Calculated properties

Eu2H3Cl in P-3m1
functional: r²SCAN
phonon band center: 482 1/cm
Debye temperature from the first moment of the phonon density of states: 925 K
widest phononic band gap: 319 1/cm
ZPE: 89.6 meV/atom
specific heat capacity at constant volume cV (T = 298 K): 0.281 J g⁻¹ K⁻¹

SrCoN3 in C2/m
functional: r²SCAN
mean phonon frequency ⟨ω⟩ for Sr atoms: 124 1/cm
mean phonon frequency ⟨ω⟩ for Co atoms: 263 1/cm
mean phonon frequency ⟨ω⟩ for N atoms: 553 1/cm